First-principles data

Task: estimate the HSE06@PBE result for the C_{N} defect (site 1 of 2) in β-silicon nitride (sublattice concentration 1/16).
Answer: theoretical largest gap near EF 2.495 eV, theoretical HOMO-LUMO gap 1.679 eV, net μ_spin per cell 1 μ_B and largest single-site spin moment (m_max) 0.227 μ_B
As measured, undoped Si3N4 (amorphous) has a band gap of 5.0 eV (stoichiometric).

Task: estimate the LDA result for the v_{K} (q = 0) defect (4-fold site) in K₃TaO₈ (I-42m) (relative to the pure elements, supercell of 24 atoms) (remark: doubtful: it includes the strain energy of another functional's geometry).
Answer: ΔEf 4.42 eV

Q: What does PBEsol give for a neutral C vacancy in Ge7C (P-43m) (32-atom cell)?
A: The DOS within ~0.4 eV of EF is 0.289 states/eV per atom.

Task: estimate the revTPSS result for Cs₂TiCl₄Br₂(110) surface (Imm2) (18.0 Å thick film).
Answer: conduction band minimum below the vacuum level 4.29 eV

Q: What does SevenNet-l3i5 (machine-learned potential) give for NiAsSe(001) surface (P2₁3) (5.9 Å thick film)?
A: The surface formation energy is 0.43 J m⁻².

Q: What does SevenNet-l3i5 (machine-learned potential) give for CoCuInSb (Pmn2₁)?
A: The bulk elastic modulus is 96 GPa.

Q: What does MS2 give for a (110)-oriented slab of cadmium telluride (CdTe) (film thickness ~14 Å)?
A: The conduction band minimum below the vacuum level is 3.85 eV.

Task: estimate the rev-vdW-DF2 result for an atomically thin sheet of cobalt(II) chloride (CoCl₂) (P-3m1) (number of layers: 2).
Answer: ionization energy 6.39 eV

Task: estimate the PBE+D3(BJ) result for a sheet of PbSnO2 (P4/nmm) (3 layers).
Answer: cleaving energy 0.48 J m⁻²

Task: estimate the PBE result for rock-salt barium telluride(110) surface (7.5 Å thick film).
Answer: conduction band minimum below the vacuum level 2.70 eV
As measured, BaTe (cubic, Fm-3m) has an electron affinity of 1.43 eV (298 K).

Task: estimate the PBEsol result for the v_{C} (q = 0) defect (next to 3 Al and 3 Zn) in ZnAl₃C₃ (R3m) (28-atom simulation cell).
Answer: DOS within ~0.4 eV of EF 0.236 states/eV per atom

Task: estimate the LDA result for TiTaGe₂(010) surface (Amm2) (6.0 Å thick film).
Answer: workfunction 4.08 eV